Calculated properties

Crystal	Case	Theory	Remark	Result
normal-density amorphous SiO₂ generated by bond switching	one Ar atom, at the top of the barrier for crossing a ring of 7 Si and 7 O at one periodic cell's bottleneck, centred 2.33 Å from the nearest atom of the undisturbed structure, closest gas–glass contact Ar–O 2.62 Å	r²SCAN+rVV10	the glass is a bond-switching model	q_Bader(Ar) -0.01 e; largest atomic displacement u_max (glass atoms only) 0.36 Å; distortion energy of the glass matrix 0.32 eV
otherwise hydrogen-terminated Si(001) 2x1 surface with non-rebonded SB-type steps	reaction SnH4(g) → SnH3* + H* (dissociative adsorption) at two neighbouring atoms of a step's edge (bare Si and bare Si), in-plane supercell area 4.73 nm²	rev-vdW-DF2//r²SCAN+rVV10	r2SCAN+rVV10 missed its lab check on barriers; a barrierless path may exist; a spin crossing wasn't calculated; its electronic state is in doubt	energy barrier measured from the adsorbed state -0.03 eV; apparent activation energy (TS relative to the separated reactants) -0.27 eV; reverse barrier 2.31 eV; overall energy barrier (largest rise from any state to a later one) 0.00 eV
cleavage of the AsF₂–O bond in gas-phase AsOF₂	-	r²SCAN-D4//ωB97X-D3(BJ)	not checked against measurements	0 K bond dissociation energy 3.61 eV
slab model of the monoclinic HfO₂ (010) surface (P21/c, free-standing, 6 cation layers)	adsorbate density 3 H₂O/26 Å² on each face	r²SCAN on r²SCAN+rVV10 geometries	not checked against measurements	energy with respect to the bulk monoclinic (P21/c) phase and isolated H₂O at 0 K -163.5 meV per cation